Simulation summary

Crystal; Symmetry; System; Method; Result; experimental value
baryte (barium sulphate); -; -; hybrid DFT (HSE06); formation energy -2.35 eV/atom; formation enthalpy = -1465 kJ/mol (298.15 K)
Bi2OS2; C2/m; sheet, 1 layer; HISS+SOC; ionization energy 6.17 eV; -